| Formula | System | Method | Remark | Change in the ideal tensile strength from the perfect crystal's (that being pulled the same way in its smallest cell) [%] |
|---|---|---|---|---|
| RhAl Σ3 (111)[1-10] symmetric tilt grain boundary (CsCl-type structure) | normal tension at 0 K with lateral dimensions held fixed, 28-site periodic bicrystal 4.2 Å wide at its narrowest, boundaries 12 Å apart | r2SCAN meta-GGA | not checked against measurements | -33.0 |